Computed values

CH2NH on Pt(111) by rev-vdW-DF2 => shortest bond from adsorbate C to surface Pt 2.06 Å, shortest bond from adsorbate N to surface Pt 2.08 Å, C-H bond length within the adsorbate 1.10 Å, C-N bond length within the adsorbate 1.45 Å, N-H bond length within the adsorbate 1.03 Å